PH3 adsorbed on bare Ru(0001), coverage 0.99 per nm², intact
functional: vdW-DF2
remark: at best metastable, as a reacted form is lower in r2SCAN+rVV10
minimum P-Ru distance between adsorbate P and surface Ru: 2.37 Å